Q: What does rev-vdW-DF2//r2SCAN+rVV10 give for the reaction O-H* + O-SiCl3* → (O)2SiCl2* + HCl (later ligand exchange; following O-H* + SiCl4 → O-SiCl3* + HCl; the grafted Si is bonded to one O of the surface) on α-cristobalite SiO<sub>2</sub>(101) with single silanols (one OH per surface Si) at 4.9 per nm² (in-plane supercell area 1.63 nm²) (remark: r2SCAN+rVV10 missed its lab check on barriers)?
A: The activation barrier is 1.37 eV and the reverse barrier (from the adsorbed products) is 1.41 eV.